Q: What does DFT (r2SCAN) give for YAl [Pm-3m] (elements: metals)?
A: The formation energy of the most stable exchange antisite pair is 1.80 eV.

Q: What does r2SCAN+rVV10 give for the (10-14) KSmTe2 surface [R-3m, no. 166] (remark: 4f levels left out)?
A: The E_vac − E_CBM (semilocal DFT) is 3.28 eV and the ionisation potential from a semi-local functional is 4.78 eV.